LDA run on hexagonal La₅Sb₃ (P6₃/mcm, No. 193), compare: mixture finished: DFT-LDA bandgap Eg = 0.00 eV
LDA run on rhombohedral In₆WO₁₂ (R-3, No. 148), compare: mixture finished: DFT-LDA bandgap Eg = 2.26 eV
LDA run on monoclinic Zr₂V₂C₃ (C2/m, No. 12), compare: mixture finished: DFT-LDA bandgap Eg = 0.00 eV
LDA run on Zr3TiN4 (R-3m), compare: mixture finished: DFT-LDA bandgap Eg = 0.00 eV
LDA run on TaGe2 (P6222), compare: mixture finished: DFT-LDA bandgap Eg = 0.00 eV [measured: band gap = 0 eV (C40, a metal, no gap)]
LDA run on chalcopyrite MgSnSb₂, compare: mixture finished: DFT-LDA bandgap Eg = 0.37 eV